With GGA-PBEsol, we obtain for Zr8RhY7N16 (#2) a density of 6.85 g/cc, an E_compound − E_competing phases of 66 meV/atom and a DOS at E_F of 0.29 per eV per atom.

With r²SCAN, we obtain for the Al2Fe3Si3 (011) surface (#2) (no spin) a specific surface energy of 2.11 J m⁻².

With r²SCAN, we obtain for Hf7SiO16 (#1) a bulk modulus B of 172 GPa.

With r2SCAN+rVV10, we obtain for SiSeS (Ima2) a density of 2.91 g/cc, an E_compound − E_competing phases of 18 meV/atom and a cohesion energy of 4.13 eV per atom. In experiments on SiSeS (phase not stated), the density is 2.67 g/cm³ (orthorhombic, shock-synthesised, X-ray density).